First-principles data

the gas-phase dissociation Rh(C5Me5)⁻ → Rh + C5Me5⁻
functional: ωB97M-V//ωB97X-D3(BJ)
remark: not checked against measurements; a ground state's spin is unsure; an atom's spin-orbit lowering may be too small
dissociation energy at 0 K: 2.28 eV